Calculated properties

Crystal & Symmetry & Method & Remark & Result & measured \\
\hline
NaCl-type barium oxide & - & DFT (r2SCAN) & - & crystallographic density Dx 5.98 g/cm³; E_hull (compound itself excluded from the hull) -511 meV per atom; energy of cohesion 5.20 eV atom⁻¹ & density 6.001 g/cm³ (rock salt, 296 K, X-ray density), cohesive energy 983 kJ/mol (298.15 K, enthalpy of atomisation at 298 K) \\
EuSO4 & P21/c & DFT (r2SCAN) & the magnetic order is undecided & magnetic moment per atom 1.2 Bohr magnetons per atom & - \\
LaScSe3 & Pnma, #62 & DFT (PBE) & - & volume 26 Å3/atom & - \\
SrMnAs2 & Imm2 & DFT (r2SCAN) & - & volume 23 Å3/atom & - \\